Calculated properties

Compound	Symmetry	Theory	Mean net atomic charge of Zr from Bader analysis [e]	Mean net atomic charge of Rh from Bader analysis [e]	Mean net atomic charge of Pd from Bader analysis [e]
ZrRh2Pd	P4/mmm	r2SCAN meta-GGA	1.76	-0.60	-0.57